Calculated properties

| Compound | Space group | Method | Modulus of rigidity [GPa] | E-modulus [GPa] |
|---|---|---|---|---|
| Cu3Ta2O8 | P-1, triclinic | r2SCAN | 57 | 149 |